Calculated properties

1. hydroxylated monoclinic HfO2(-111), with 2.3 terminal OH, 2.3 bridging OH and 2.3 H2O per nm², reaction O-H* + Ta(NMe2)5 → O-Ta(NMe2)4* + HNMe2 (first ligand exchange), 1.31 nm² cell: RPBE//r²SCAN+rVV10 (remark: not checked against measurements) pre-reaction adsorption energy, negative when bound 0.88 eV, reaction energy ΔE, separated reactants → separated products 0.63 eV, E(separated products, best site found) − E(separated reactants) 1.43 eV, ΔE_rxn from the separated reactants to the adsorbed products, prior to desorption 1.36 eV, desorption energy of the gaseous product -0.72 eV